Computed values

r2SCAN meta-GGA run on La2PdCu (#11) finished: La 5d contribution to N(E_F) in states per eV per La atom = 1.26, La 4f contribution to N(E_F) in states per eV per La atom = 0.12, Pd 4d contribution to N(E_F) in states per eV per Pd atom = 0.14, Cu 3d contribution to N(E_F) in states per eV per Cu atom = 0.075